{"compound": "NiCu3", "space_group": "C2/m", "system": "neutral Cu vacancy (site 3 of 3), 32-atom cell", "method": "HSE06", "density of electronic states g(E) within roughly 0.4 eV on either side of the Fermi level [states/eV per atom]": 0.241}
{"compound": "Pt₄SrB", "space_group": "P6/mmm", "method": "HSE12s", "density of electronic states g(E) within roughly 0.4 eV on either side of the Fermi level [states/eV per atom]": 0.379}